Calculated properties

* In diffusion along the coincidence interface of Ru(0001) with Ti-terminated TiN(111), matched at 16:13 surface cells, rotated by 13.9°, TiN strained by 0.3% and 0.3%: PBEsol (remark: the same calculation in r2SCAN missed its lab check; an idealized interface) relative energy of substitutional In, referenced to the most stable In state there 0.00 eV, energy of the In–vacancy pair on the Ru lattice sites above the In ground-state configuration there 1.46 eV